DFT results

| formula | space group | case | functional | remark | work function [eV] |
|---|---|---|---|---|---|
| Ni₂Ga₂Al (112̄0) surface | P3̄m1, No. 164 | 8.0 Å thick film | DFT (LDA) | - | 5.0 |
| SrPd₂Si₂ (100) surface | I4/mmm, No. 139 | 6.4 Å thick film | DFT-r2SCAN | - | 3.6 |
| La₃P₂S (112̄0) surface | P3̄m1, No. 164 | 10.5 Å thick film | WC | - | 2.6 |
| Nb₈Pt | - | film, in (110) orientation,, ≈14 Å thick, Nb → Ta substitution at the outermost Nb sites | DFT-r2SCAN | - | 4.8 |
| HfTi₂Ga₂ (100) surface | P4/mbm, No. 127 | 10.8 Å thick film | DFT-r2SCAN | - | 4.0 |
| CaTaN₂ (101̄0) surface | R3̄m, No. 166 | 9.1 Å thick film | DFT-PBEsol | - | 3.7 |
| Sc₅S₂ (110) surface | C2/c, No. 15 | 11.0 Å thick film | DFT-PBEsol | - | 3.2 |
| MnCo₅Ga₄ (110) surface | P4/mmm, No. 123 | 8.0 Å thick film | DFT-PBEsol | - | 4.9 |
| ordered W₀.₇₅Mo₀.₂₅C (100) surface | Imm2, No. 44 | 5.8 Å thick film | r²SCAN+SOC | - | 4.6 |
| PbRuTeO6 | P312 | (11-20) surface, 10.5 Å film | DFT-r2SCAN | - | 5.5 |
| RhPt3In | Cmcm | (001) surface, 7.9 Å film | r²SCAN+D3(BJ)-ATM | - | 5.1 |
| TiPdIn (101̄0) surface | P6₃/mmc, No. 194 | 16.0 Å thick film | DFT-r2SCAN | - | 4.8 |
| HfPd4Zn5 | P4/mmm | (110) surface, 6.5 Å film | HISS | - | 4.4 |
| TiAu₉ (010) surface | C2/m, No. 12 | 6.0 Å thick film | HSEsol | - | 5.0 |
| ScNbCo2 | P4/mmm | (110) surface, 6.4 Å film | DFT-PBEsol | - | 3.9 |
| Mg₃Ga₂Al (010) surface | Ibam, No. 72 | 7.1 Å thick film | r²SCAN+SOC | - | 3.6 |
| V₄Pd₅ (001) surface | I4/mmm, No. 139 | 5.5 Å thick film | r²SCAN+SOC | - | 4.4 |
| BaPtGa₂ (112̄0) surface | R3̄m, No. 166 | 6.4 Å thick film | DFT-HSE06 | - | 3.3 |
| Pt₂Cu (001) surface | I4/mmm, No. 139 | 22.3 Å thick film | DFT-HSE06 | - | 5.9 |
| Ba3Ca | - | (110) film, about 14 Å thick, with La for the outermost Ba | DFT-r2SCAN | - | 2.8 |
| BaGaSnSb3 | P21/m | (010) surface, 6.7 Å film | TASK | - | 4.0 |
| AgAl (100) surface | P4/mmm, No. 123 | 7.1 Å thick film | DFT-r2SCAN | - | 3.8 |
| Ba3Ge4 | Immm | (100) surface, 8.5 Å film | DFT-HSE06 | - | 2.7 |
| HfGeTe (100) surface | P4/nmm, No. 129 | 3.8 Å thick film | DFT-PBEsol | doubtful | 4.4 |
| CrPdAs (010) surface | Pnma, No. 62 | 3.8 Å thick film | DFT-PBEsol | - | 4.7 |
| Mg₃Ga (112̄0) surface | P6̄m2, No. 187 | 9.5 Å thick film | HISS | - | 3.5 |
| dititanium carbide (Ti₂C) | - | film, in (100) orientation,, approximately 10 Å thick | rev-vdW-DF2 | - | 2.9 |
| RuAl₂ (001) surface | I4/mmm, No. 139 | 4.2 Å thick film | DFT-HSE06 | - | 3.6 |
| Ca₄AuSnN₂ (010) surface | Amm2, No. 38 | 3.5 Å thick film | r²SCAN+SOC | doubtful: the cells may differ in a second way, such as a distortion that only some of them made, so their differences needn't come from the stated change | 2.7 |
| Ti2Fe | I4/mmm | (110) surface, 12.5 Å film | rev-vdW-DF2 | - | 4.3 |
| Hf₃Zr₂Ti₂N₇ (100) surface | C2/m, No. 12 | 9.8 Å thick film | DFT-HSE06 | - | 2.6 |
| MgHf₅N₆ (010) surface | C2/m, No. 12 | 9.5 Å thick film | vdW-DF2 | - | 3.3 |